Simulation summary

aqueous [Al(C3H3O4)(H2O)4]²⁺ ion, octahedral, singlet, ligand bound by 2 carboxyl O, protonated at carboxyl O; ligand, in any protonation state: malonate by B3LYP-D4/C-PCM with 12 explicit outer waters => average Al–O(carboxyl) bond length 1.893 Å, ⟨r(Al–OH2)⟩ 1.906 Å, number of H-bonds donated by the solute to the outer waters 9, n_HB accepted from outer-shell waters 3